HfCp2Me2 adsorbed on amorphous SiO2 with 2.1 OSiMe3 and 2.1 OH per nm², molecular adsorption, coverage 0.69 nm⁻² / r2SCAN+rVV10 (remark: one small patch, and a learned potential made the glass; the surface is metastable, as it has a lower form) / adsorption-induced deformation energy of the surface 0.14 eV / deformation energy of the adsorbate 0.01 eV / interaction energy between the distorted adsorbate and distorted surface -0.98 eV / change in nonlocal dispersion energy on adsorption -0.60 eV
an isolated pair of neutral Ga and Tl atoms, lowest electronic state found, relative to the separate atoms / scalar-relativistic PBE0 (remark: not checked against measurements; lacks spin-orbit coupling, which matters here) / pair interaction energy at an interatomic distance of 1.1 Å 133.2 eV / pair interaction energy at an interatomic distance of 1.2 Å 84.22 eV / pair interaction energy at an interatomic distance of 1.3 Å 53.71 eV / pair interaction energy at an interatomic distance of 1.4 Å 34.43 eV / pair interaction energy at an interatomic distance of 1.5 Å 22.06 eV / pair interaction energy at an interatomic distance of 1.6 Å 14.02 eV